Crystal	Symmetry	Case	Theory	Remark	Result
AlGaZn2Zr2	P-6m2	-	PET-OMAD-S (machine-learned potential)	-	single-crystal elastic constant C44 88.48 GPa; ν (Hill average) 0.218; longitudinal wave velocity of the polycrystalline aggregate 5.613 km s⁻¹; polycrystalline transverse sound velocity 3.371 km s⁻¹; Debye temperature ΘD from the average sound velocity 432.6 K
Cs2SrCaBr6	Fm-3m	-	PBEsol	doubtful	orientationally averaged effective hole mass (harmonic average) 1.432 mₑ
InSb3STe5	Pm	-	rVV10	-	bulk modulus K 32 GPa
CuPtSr	P-6m2	in the SrPtZn lattice	PBEsol	-	ρ0λ within the basal plane 13.36 10⁻¹⁶ Ω m²; ρλ figure of merit for c-axis transport 39.90 10⁻¹⁶ Ω m²
Sc6O	P-31m	-	r2SCAN	-	D(E) averaged from about 0.2 eV below to about 0.2 eV above EF 1.439 states/eV per atom
Ga2MgSiO6	I4/m	-	PBEsol	-	lowest ω_opt(Γ) (< 0 if imaginary) -342.4 1/cm
Mg3BN3	P4/mmm	-	PET-MAD-S 1.6 (machine-learned potential)	-	lowest ω_opt(Γ) (< 0 if imaginary) 157.4 1/cm; average lattice thermal conductivity at 300 K 17.84 W m⁻¹ K⁻¹; κL (⊥ c, 300 K) 20.48 W m⁻¹ K⁻¹; κL,c(300 K) 12.56 W m⁻¹ K⁻¹; lattice thermal conductivity (κxx + κyy + κzz)/3 at 300 K with one isotope per element 18.59 W m⁻¹ K⁻¹
Cs3AgO2	Ibam	-	r2SCAN	doubtful	orientationally averaged effective hole mass (harmonic average) 2.834 mₑ
In2Si2S3O3	P1	-	r2SCAN	-	atomic volume 17 Å3/atom
PtNbTi2	Fm-3m	-	r2SCAN	-	atomic volume 16 Å3/atom
β-Sn	I41/amd	+0.8% biaxial strain in the (100) plane	WC+SOC	-	D(E) averaged from about 0.2 eV below to about 0.2 eV above EF 0.491 states/eV per atom; average Fermi velocity 12.11 10⁵ m/s
Pd3Pt5Ag	Imm2	-	EAM (force field)	-	bulk modulus K 256 GPa
Hg4Cd4S7Se	P3m1	-	PBEsol	-	formation energy -0.4 eV atom⁻¹
Pt5S3Se5Te2	P3m1	-	HSE06+D3(BJ)	doubtful: it relaxed to a cell whose proportions differ from the given one's by over 8%	single-crystal elastic constant C33 46.03 GPa; single-crystal elastic constant C44 56.73 GPa; ν (Hill average) 0.221
Ca3SrS4	P4/mmm	-	PET-OMat-S (machine-learned potential)	-	lowest ω_opt(Γ) (< 0 if imaginary) 74.26 1/cm
Ru5Ni	P-6m2	at 10 GPa	r2SCAN	-	D(E) averaged from about 0.2 eV below to about 0.2 eV above EF 0.883 states/eV per atom
Cs2HfBr5I	I4mm	-	r2SCAN	-	atomic volume 39 Å3/atom
Mg2Cd3S5	R-3m	-1% biaxial strain in the (10-10) plane	PBEsol	doubtful	average ε∞ 7.544; orientationally averaged refractive index in the long-wavelength limit 2.747
Co2Al2SiGe	Imma	-	PBEsol+SOC	-	D(E) averaged from about 0.4 eV below to about 0.4 eV above EF 0.470 states/eV per atom; largest local magnetic moment (spin contribution) 0.436 Bohr magnetons; maximum magnitude of the site-projected orbital moment 0.020 Bohr magnetons
InCaSr2N	P4/mmm	-	HSE06	-	calculated energy band gap 0.0 eV
Pb3SrS4	Pm-3m	-	LDA	-	atomic volume 25 Å3/atom
Fe2DyO6	P-31m	-	HSE06	-	D(E) averaged from about 0.2 eV below to about 0.2 eV above EF 0.175 states/eV per atom; largest local magnetic moment (spin contribution) 4.918 Bohr magnetons
In2Al5P7	R3m	-	PBEsol	-	static relative permittivity 11
RuAsTe	P2_1/c	-	RS-DDH	-	calculated Eg (direct) 1.628 eV